When a Ga atom (bonded to 4 O; 3.58 Å from the defect) at interstitial H (charge -1; as a hydroxyl; nearest metals Ga at 2.3 Å, Ga at 2.5 Å, Ga at 2.6 Å, Zn at 2.7 Å and Ga at 2.9 Å) in gallium zinc oxide (amorphous, 5 Ga per 1 Zn) is calculated with r2SCAN (remark: such values missed their lab check; a learned potential made the glass; metals trap two of the electrons; the sign means little, as η is near 1), the C_Q (e²qQ/h) of ⁷¹Ga is -17.9 MHz and the EFG tensor asymmetry is 0.99.
We ran LAK on r²SCAN geometries on a Ga atom (bonded to 5 O at 1.84 to 2.05 Å) in indium gallium oxide (amorphous, 1 In per 1 Ga) (quenched sample no. 6, free of defects) (remark: such values missed their lab check; a learned potential made the glass) and found that its C_Q (e²qQ/h) of ⁷¹Ga is 11.0 MHz.
We ran r2SCAN on a Ga atom (with a share of the trapped electrons; neighbours O at 1.87, 1.88 and 1.91 Å; nearest metal Ga at 2.40 Å; 3.31 Å from the defect) at interstitial H (charge -1; as a hydroxyl; nearest metals Ga at 2.3 Å, Ga at 2.3 Å, Ga at 2.4 Å, Ga at 2.5 Å and Ga at 2.9 Å) in Ga2O3 in the amorphous state (remark: such values missed their lab check; a learned potential made the glass; metals trap two of the electrons; includes a lasting rearrangement of the glass) and found that its C_Q (e²qQ/h) of ⁷¹Ga is -24.2 MHz and its EFG tensor asymmetry is 0.35.
When a Ga atom (bonded to 4 O at 1.86 to 1.89 Å) in gallium zinc oxide (amorphous, 1 Ga per 2 Zn) (quenched sample no. 3, free of defects) is calculated with r²SCAN with semicore states (remark: such values missed their lab check; a learned potential made the glass), the C_Q (e²qQ/h) of ⁷¹Ga is -4.5 MHz.
We ran r²SCAN with semicore states on a Ga atom (bonded to 4 O at 1.82 to 1.92 Å) in In-Ga-Zn oxide (amorphous, 1:3:6 metal atomic ratio) (quenched sample no. 7, free of defects) (remark: such values missed their lab check; a learned potential made the glass) and found that its C_Q (e²qQ/h) of ⁷¹Ga is 18.2 MHz.
When a Ga atom (bonded to 4 O; 3.77 Å from the defect) at an O vacancy (charge 0; the missing O was bonded to 2 Ga and 1 Zn; nearest metals Ga at 1.5 Å, Ga at 1.7 Å, Zn at 2.5 Å, Ga at 3.5 Å and Ga at 3.8 Å) in gallium zinc oxide (amorphous, 1 Ga per 1 Zn) is calculated with r2SCAN (remark: such values missed their lab check; a learned potential made the glass), the C_Q (e²qQ/h) of ⁷¹Ga is 15.1 MHz and the EFG tensor asymmetry is 0.51.
When a Ga atom (bonded to 4 O; 3.96 Å from the defect) at an O vacancy holding one H (charge +1; as H on metal; the missing O was bonded to 1 In and 2 Zn; nearest metals Zn at 1.9 Å, Zn at 2.0 Å, In at 2.1 Å, In at 3.3 Å and Ga at 3.4 Å) in In-Ga-Zn oxide (amorphous, 3:1:2 metal atomic ratio) is calculated with r2SCAN (remark: such values missed their lab check; a learned potential made the glass), the C_Q (e²qQ/h) of ⁷¹Ga is 15.3 MHz and the EFG tensor asymmetry is 0.69.
When a Ga atom (bonded to 4 O; 2.55 Å from the defect) at interstitial H (charge +1; as a hydroxyl; nearest metals Ga at 2.4 Å, In at 2.5 Å, Ga at 2.5 Å, Ga at 2.8 Å and Ga at 3.0 Å) in In-Ga-Zn oxide (amorphous, 2:3:1 metal atomic ratio) is calculated with r2SCAN (remark: such values missed their lab check; a learned potential made the glass; includes a lasting rearrangement of the glass), the C_Q (e²qQ/h) of ⁷¹Ga is 15.3 MHz and the EFG tensor asymmetry is 0.61.
We ran r²SCAN with semicore states on a Ga atom (bonded to 5 O at 1.88 to 2.10 Å) (the lower in coupling of 2 such) in amorphous In-Ga-Zn oxide (In:Ga:Zn = 2:1:1) (defect-free, quenched sample 8) (remark: such values missed their lab check; a learned potential made the glass) and found that its C_Q (e²qQ/h) of ⁷¹Ga is -20.2 MHz.
When a Ga atom (with a share of the trapped electrons; neighbours O at 1.88, 1.88 and 1.90 Å; nearest metal In at 2.68 Å; 1.61 Å from the defect) at an O vacancy holding one H (charge -1; as H on metal; the missing O was bonded to 1 In and 2 Ga; nearest metals Ga at 1.6 Å, In at 1.7 Å, Ga at 2.1 Å, In at 3.5 Å and In at 3.6 Å) in In-Ga-Zn oxide (amorphous, 4:1:1 metal atomic ratio) is calculated with LAK on r²SCAN geometries (remark: such values missed their lab check; a learned potential made the glass; it may ionize in a larger cell; metals trap two of the electrons, and in HSE06 such forms are almost never as stable as charge +1; the sign means little, as η is near 1), the C_Q (e²qQ/h) of ⁷¹Ga is 11.9 MHz and the EFG tensor asymmetry is 0.98.
When a Ga atom (bonded to 4 O; 3.07 Å from the defect) at an O vacancy (charge +2; the missing O was bonded to 3 Ga; nearest metals Ga at 2.2 Å, Ga at 2.6 Å, Ga at 2.9 Å, Ga at 3.1 Å and Ga at 3.1 Å) in amorphous In-Ga oxide (In:Ga = 1:5) is calculated with LAK on r²SCAN geometries (remark: such values missed their lab check; a learned potential made the glass), the C_Q (e²qQ/h) of ⁷¹Ga is -18.1 MHz.
We ran HSE06 on r²SCAN geometries on a Ga atom (bonded to 4 O; 3.52 Å from the defect) at an O vacancy holding one H (charge -1; as H on metal; the missing O was bonded to 1 In and 2 Ga; nearest metals In at 1.5 Å, Ga at 2.1 Å, Ga at 2.1 Å, In at 3.2 Å and Ga at 3.4 Å) in indium gallium oxide (amorphous, 2 In per 1 Ga) (remark: such values missed their lab check; a learned potential made the glass; the structure isn't a minimum in HSE06; it may ionize in a larger cell; metals trap two of the electrons, and in HSE06 such forms are almost never as stable as charge +1; the sign means little, as η is near 1) and found that its C_Q (e²qQ/h) of ⁷¹Ga is -22.4 MHz.